Crystal & System & Method & Al–O separation for the bond created by the reaction [Å] & Mayer bond order of the Al–O bond formed in the reaction \\
\hline
intermediate of the gas-phase ligand exchange Rh(hfac)(CO)2 + AlCl3 → RhCl(CO)2 + Al(hfac)Cl2 & singlet, with both the old and the new bonds; hfac: hexafluoroacetylacetonate & ωB97X-D3(BJ) & 1.79 & 0.77 \\